Calculated properties

Task: estimate the r2SCAN+rVV10 result for Si(OEt)4 adsorbed on hydroxylated β-Ga2O3(010), with 5.8 terminal OH and 5.8 bridging OH per nm² (coverage 0.73 per nm², intact).
Answer: shortest bond from adsorbate O to surface Ga 2.57 Å, shortest hydrogen bond (O-H···O, from the surface's H to the acceptor) 1.98 Å, largest change in C-O bond length on adsorption 0.034 Å and largest change in Si-O bond length on adsorption 0.025 Å